{"formula": "Ag2GeTe3", "sg": "Cmc21", "xc": "DFT-r2SCAN", "remark": "doubtful: it includes the strain energy of another functional's geometry", "enthalpy of formation [eV atom⁻¹]": -0.08}
{"formula": "Nb11Mo", "sg": "Cmmm", "xc": "DFT-HSE06", "enthalpy of formation [eV atom⁻¹]": -0.02}